Calculated properties

When Hf₅P₁₀U₄ (C2/m, #12) is calculated with r²SCAN, the net moment is 0.00 μB/atom. We ran r²SCAN on MgP₂Si (Pmc2₁, #26) and found that its energy of formation is -0.48 eV/atom. We ran spin-polarised G₀W₀@r2SCAN (with r2SCAN+U's spin-orbit coupling added) on NiO₃Te (P6₃, #173) (start: r²SCAN) and found that its band gap by G0W0 from r2SCAN with spin-orbit coupling is 4.16 eV, its splitting of the conduction edge between the spins by G0W0 from r2SCAN with spin-orbit coupling is 0.00 eV and its margin from the conduction edge up to the lowest empty d level by G0W0 from r2SCAN with spin-orbit coupling is 0.00 eV. We ran the study of adsorption in HSE06 (starting from r2SCAN+rVV10's structures) on a (121) slab of Na₂S₄SnZr (P2/c, #13) (slab: large) and found that its adsorption energy of CO by HSE06 is -0.45 eV. We ran r²SCAN on BFe₄Ga₄ (P4/mcc, #124) and found that its density is 6.85 g/cm³, its energy above competing phases is 108 meV/atom, its cohesive energy is 4.07 eV/atom and its states at Fermi level is 0.38 per eV per atom. We ran r2SCAN+rVV10 on F₂O₄SSn (P4/n, #85) and found that its energy of formation is -1.83 eV/atom. We ran r2SCAN+U on cubic O₃Y₂ and found that its density is 5.02 g/cm³. In experiments on it, the density is 5.03 g/cm³ (cubic, X-ray density). When a neutral V_Zn center in P₃₂PdZn₁₅ (P1, #1) is calculated with r²SCAN, the change of the net moment by a vacancy is 0.00 μB. When gamma-BiB3O6 (P21/c) is calculated with r2SCAN+rVV10, the energy of formation is -2.24 eV/atom. When As₂Cl₉CsRb₂ (P3̄m1, #164) is calculated with r2SCAN+rVV10, the net moment is 0.00 μB/atom. We ran r2SCAN+rVV10 on As₃₅Ga₁₈In₁₇MnSe (Pm, #6) and found that its volume is 25.1 Å³/atom. When a (001) slab of HgInS₆ScSn (I4₁md, #109) is calculated with r2SCAN+rVV10, the surface energy is 0.46 J/m2. We ran r²SCAN on CaHf₃N₅Sc (C2/m, #12) and found that its energy of formation is -1.96 eV/atom. When a neutral N vacancy in Sr5Co2N4 (P4/ncc) (N-rich) is calculated with r²SCAN, the defect formation energy is 2.66 eV. When the (110) surface of CaZr2O5 (Cmcm) (against: GaAs) is calculated with band alignment (HSE06, as a correction to r2SCAN), the barrier for electrons from GaAs by HSE06 is 2.97 eV, the barrier for holes from GaAs by HSE06 is 1.65 eV and the limiting barrier from GaAs by HSE06 at the most stable face is 1.65 eV. When a neutral V_Ru center in GeNbRu (Pnma, #62) is calculated with r²SCAN, the change of the net moment by a vacancy is 0.00 μB. When La2TiWO7Cl2 (P42/m) is calculated with r²SCAN, the volume is 16.5 Å³/atom. We ran r²SCAN on Ge₁₃Si₄ (P3m1, #156) (spin-unpolarized) and found that its density is 4.69 g/cm³, its cohesive energy is 3.84 eV/atom and its states at Fermi level is 0.296 per eV per atom. When Al₃Ir₈Li₃Sn₅Ta₈ (R3m, #160) is calculated with r²SCAN, the net moment is 0.00 μB/atom. We ran the study of a defect (r2SCAN+rVV10, against HSE06's band edges, with one trapped carrier's self-interaction removed) on Ag on Cd's site in Mg2CdBeS4 (Pmn21) and found that its defect's formation energy in mid-gap, under the growth that favours it is 0.25 eV. When a N_O center in Au₂HfMgO₄ (P2/c, #13) is calculated with the study of a defect (r2SCAN, against HSE06's band edges), the defect's formation energy in mid-gap, under the growth that favours it is 3.81 eV. When a (101) slab of AgCd₂Se₄Tl (I4̄, #82) is calculated with r²SCAN, the surface energy is 0.41 J/m2. We ran r²SCAN on O₂Pb (Pnma, #62) and found that its net moment is 0.00 μB/atom. When B₆Ba₄N₁₂Sr₅ (P4̄3m, #215) is calculated with DD-r2SCANH with spin-orbit coupling, the calculated band gap is 3.99 eV.